Sr4Ca6Pd3Ir (P1) by SOGGA11 (remark: doubtful: it includes the strain energy of another functional's geometry) → energy of mixing ΔE_mix (reference states: Sr2Ca3Ir2 and Sr2Ca3Pd2, both in space group C2/m) -11.64 meV per atom